DFT results

compound  symmetry  theory  bulk modulus B [GPa]
NbGeSb  Pnma  r²SCAN  130
LiYC₃Te₂  P2₁/m  r2SCAN+rVV10  57
In₂Ga₃AlAs₆  P1  r2SCAN+rVV10  70
magnesium silicon phosphide  Pna2₁  r²SCAN  78
Hf₃Tl₂GaB₃  P321  GGA-PBEsol  127
NbPd₃  Pmmn  r²SCAN  214
MoGe2  Pnma  r²SCAN  172
PbBi2Nb2O9  Cmc21  r²SCAN  66
Ta₇HgTeSe  P4/nmm  r2SCAN+rVV10  74
NiB₃₂As₃₂  P4̄3m  r²SCAN  140
Cs₂InGaTeS₃  Cm  r2SCAN+rVV10  17
LiB₂₄N₂₄  P3̄1m  r2SCAN+D4  148
MgTiPt₂  I4/mmm  r²SCAN  181
K₄Sc₁₄Se₂₁  C2/m  r²SCAN  39
Nb₃Te₂Br₄  P1̄  r2SCAN+D4  29
Si5O4Se6  C2221  r²SCAN  8